Simulation summary

Task: estimate the HSE06 on r2SCAN geometries result for an O atom (bonded to 2 Ga and 1 Zn; 2.89 Å from the defect) at an O vacancy holding one H (charge +1; as H on metal; the missing O was bonded to 1 Ga and 2 Zn; nearest metals Ga at 1.7 Å, Zn at 1.8 Å, Zn at 2.4 Å, Zn at 3.3 Å and Zn at 3.4 Å) in low-density amorphous InGaZnO4 (5.53 g/cm³) (remark: such values missed their lab check; a learned potential made the glass).
Answer: quadrupole coupling C_Q of ¹⁷O 5.57 MHz